DFT results

With r²SCAN+rVV10, we obtain for single Nb atom on freestanding graphene with an alternating N/O-substituted divacancy of 4 rim atoms (at the relaxed adatom position) (remark: this method missed its lab check) a distance from the sheet's mid-plane of 0.97 Å. Calculations on an ordered monolayer of the carboxylic acid C13H26O2 (R-COOH → RCOO* + ½ H2, R = dodecyl) on pristine Ti(0001) (3.85 × 10¹⁴ molecules/cm², 2 per cell) with optB88-vdW on rev-vdW-DF2 geometries (remark: not checked against measurements; r2SCAN+rVV10's magnetism here may be an artefact; noisy by about 0.05 eV) yield a surface work function prior to functionalisation of 4.58 eV.